According to G0W0@ωB97X-D3(BJ)//ωB97X-D3(BJ), gaseous GaMe2(vinyl) (name: dimethyl(vinyl)gallium) has a binding energy of occupied level 1 (counted from the highest, with levels of like energy grouped) of 9.9 eV. According to G0W0@ωB97X-D3(BJ)//ωB97X-D3(BJ), gaseous GeBrI2 (name: bromodiiodogermyl radical) (remark: not checked against measurements) has a binding energy of occupied level 1 (counted from the highest, with levels of like energy grouped) of 8.7 eV, a binding energy of occupied level 2 (counted from the highest, with levels of like energy grouped) of 9.9 eV, a binding energy of occupied level 3 (counted from the highest, with levels of like energy grouped) of 10.2 eV, a binding energy of occupied level 4 (counted from the highest, with levels of like energy grouped) of 10.5 eV, a binding energy of occupied level 5 (counted from the highest, with levels of like energy grouped) of 10.7 eV and a binding energy of occupied level 6 (counted from the highest, with levels of like energy grouped) of 10.8 eV. At the G0W0@ωB97X-D3(BJ)//ωB97X-D3(BJ) level, gaseous B(CF3)Cl2 (name: dichloro(trifluoromethyl)borane) shows a binding energy of occupied level 1 (counted from the highest, with levels of like energy grouped) of 12.6 eV, a binding energy of occupied level 2 (counted from the highest, with levels of like energy grouped) of 12.6 eV, a binding energy of occupied level 3 (counted from the highest, with levels of like energy grouped) of 12.9 eV, a binding energy of occupied level 4 (counted from the highest, with levels of like energy grouped) of 14.2 eV, a binding energy of occupied level 5 (counted from the highest, with levels of like energy grouped) of 14.7 eV and a binding energy of occupied level 6 (counted from the highest, with levels of like energy grouped) of 15.4 eV. At the G0W0@ωB97X-D3(BJ)//ωB97X-D3(BJ) level, gaseous SbH2(iPr) (name: dihydrido(isopropyl)antimony) shows a binding energy of occupied level 1 (counted from the highest, with levels of like energy grouped) of 9.0 eV. At the G0W0@ωB97X-D3(BJ)//ωB97X-D3(BJ) level, gaseous GaMe(NH3) (name: ammine(methyl)gallium) shows a binding energy of occupied level 1 (counted from the highest, with levels of like energy grouped) of 7.0 eV. According to G0W0@ωB97X-D3(BJ)//ωB97X-D3(BJ), gaseous CF3SO3H (name: trifluoromethanesulfonic acid) has a binding energy of occupied level 1 (counted from the highest, with levels of like energy grouped) of 13.0 eV, a binding energy of occupied level 2 (counted from the highest, with levels of like energy grouped) of 13.6 eV, a binding energy of occupied level 3 (counted from the highest, with levels of like energy grouped) of 14.1 eV, a binding energy of occupied level 4 (counted from the highest, with levels of like energy grouped) of 14.8 eV, a binding energy of occupied level 5 (counted from the highest, with levels of like energy grouped) of 16.3 eV and a binding energy of occupied level 6 (counted from the highest, with levels of like energy grouped) of 16.5 eV. According to G0W0@ωB97X-D3(BJ)//ωB97X-D3(BJ), gaseous GeMe2(OMe)2 (name: dimethoxydimethylgermane) has a binding energy of occupied level 1 (counted from the highest, with levels of like energy grouped) of 10.2 eV, a binding energy of occupied level 2 (counted from the highest, with levels of like energy grouped) of 10.6 eV, a binding energy of occupied level 3 (counted from the highest, with levels of like energy grouped) of 11.5 eV, a binding energy of occupied level 4 (counted from the highest, with levels of like energy grouped) of 11.7 eV, a binding energy of occupied level 5 (counted from the highest, with levels of like energy grouped) of 13.3 eV and a binding energy of occupied level 6 (counted from the highest, with levels of like energy grouped) of 14.3 eV. According to G0W0@ωB97X-D3(BJ)//ωB97X-D3(BJ), gaseous W(O)Me (name: methyloxotungsten) (remark: not checked against measurements) has a binding energy of occupied level 1 (counted from the highest, with levels of like energy grouped) of 7.9 eV, a binding energy of occupied level 2 (counted from the highest, with levels of like energy grouped) of 8.8 eV, a binding energy of occupied level 3 (counted from the highest, with levels of like energy grouped) of 9.2 eV, a binding energy of occupied level 4 (counted from the highest, with levels of like energy grouped) of 10.5 eV, a binding energy of occupied level 5 (counted from the highest, with levels of like energy grouped) of 11.0 eV and a binding energy of occupied level 6 (counted from the highest, with levels of like energy grouped) of 12.6 eV.